Calculated properties

HSE06+BSE predicts that GeO (space group P4/nmm) has a median energy of optical excitations of 4.959 eV.
PBEsol gives Ag₂AsOF₅ (space group Imm2) (+2% biaxial strain in the (001) plane) a median energy of optical excitations of 9.071 eV, an E_strain of 2.274 meV per atom and an average in-plane stress (tensile positive) of 1.378 GPa.
r2SCAN gives beryllium calcium oxide (BeCaO₂) (space group I4̄2d) (+1.5% biaxial strain in the (001) plane, other dimensions held) a median energy of optical excitations of 9.905 eV, an E_strain of 5.229 meV per atom and an average in-plane stress (tensile positive) of 5.747 GPa.
PBEsol gives Zn₆STe₅ (space group P3m1) a median energy of optical excitations of 4.364 eV.
EV93 gives CuInSnSe4 (space group Imma) a median energy of optical excitations of 3.372 eV.
PBEsol predicts that orthorhombic perovskite InBiO₃ (space group Pna2₁) (+2.25% biaxial strain in the (100) plane) has a median energy of optical excitations of 5.621 eV, an E_strain of 4.511 meV per atom and an average in-plane stress (tensile positive) of 2.465 GPa.
rSCAN gives barium lanthanum palladium oxide (BaLa₂PdO₅) (space group P4/mbm) a median energy of optical excitations of 7.422 eV.
HLE16 predicts that RbBrI₆ (space group R3̄m) (remark: doubtful) has a median energy of optical excitations of 2.665 eV.
rev-vdW-DF2 predicts that AgC₄N₃ (space group Ima2) has a median energy of optical excitations of 6.023 eV.
HSE06+BSE gives SiH₄ (space group C2/c) (at 8 GPa) a median energy of optical excitations of 7.233 eV.
PBEsol predicts that pyrite-type GeN2 (space group Pa-3) (-3% uniaxial strain along [111]) has a median energy of optical excitations of 8.035 eV, an E_strain of 14.54 meV per atom and a stress along the uniaxial loading direction (positive for tension) of -17.90 GPa.
r2SCAN predicts that WO3 (space group P6322) (remark: doubtful: two programs disagree under PBEsol) has a median energy of optical excitations of 4.330 eV.
r2SCAN gives TiMgSi₂O₇ (space group C2) a median energy of optical excitations of 9.417 eV.
rev-vdW-DF2 predicts that magnesium gallium tin oxide (MgGa₂SnO₆) (space group P3̄m1) has a median energy of optical excitations of 7.954 eV.
HSE06+BSE predicts that magnesium gallium telluride (MgGa₂Te₄) (space group P4̄2m) has a median energy of optical excitations of 4.079 eV.
mBJ predicts that tin oxide (SnO₂) (space group Ama2) has a median energy of optical excitations of 10.49 eV.
AK13 predicts that Rb3RhH6 (space group Fm-3m) (at 3 GPa) has a median energy of optical excitations of 9.849 eV.
HSE06 predicts that magnesium gold fluoride (MgAu₂F₈) (space group I422) has a median energy of optical excitations of 10.65 eV.
PBEsol gives RbAgSiCl6 (space group P312) (at 1 GPa) a median energy of optical excitations of 9.057 eV.
HLE17 predicts that cubic AlLaO₃ has a median energy of optical excitations of 8.718 eV.
mTASK predicts that ordered Mg₀.₅Zn₀.₅GaAlO₄ (space group Imm2) (-1% biaxial strain in the (001) plane) has a median energy of optical excitations of 14.51 eV.
rev-vdW-DF2 gives CSe₂ (space group Cmce) a median energy of optical excitations of 3.186 eV.
PBEsol gives copper niobium oxide (CuNbO₃) (space group P2₁/c) (-1% biaxial strain in the (001) plane) a median energy of optical excitations of 3.305 eV, an E_strain of 1.824 meV per atom and an average in-plane stress (tensile positive) of -2.473 GPa.
mBJ predicts that Ca₂SrTeN₄ (space group Pmn2₁) has a median energy of optical excitations of 7.725 eV.
HSE06+BSE predicts that orthorhombic HgO (-2.4% uniaxial strain along [010], other dimensions held) has a median energy of optical excitations of 5.446 eV.
evGW0@r2SCAN gives WTeO₆ (space group P3) a median energy of optical excitations of 6.984 eV.
PBEsol predicts that NbBaSbO₆ (space group P312) has a median energy of optical excitations of 8.097 eV and a directionally averaged hole effective mass (harmonic mean) of 1.842 m_e.
r2SCAN+D4 gives bismuth sulfide (Bi₂S₃) (space group P2₁/m) (on the lattice of Bi2Se3) a median energy of optical excitations of 3.637 eV.
HSE06+BSE gives Li₉NS₃ (space group Pm3̄m) a median energy of optical excitations of 6.078 eV.
rev-vdW-DF2 predicts that lutetium indium sulfide (LuInS₃) (space group Cmc2₁) (on the lattice of ScInS3) has a median energy of optical excitations of 5.241 eV.
MVS gives silver zinc gallium oxide (AgZn₂GaO₄) (space group Aem2) a median energy of optical excitations of 6.753 eV.
rev-vdW-DF2 predicts that gold chloride (AuCl₃) (space group P2₁/c) (+0.75% biaxial strain in the (001) plane) has a median energy of optical excitations of 3.839 eV, an E_strain of -0.006 meV per atom and an average in-plane stress (tensile positive) of 0.107 GPa.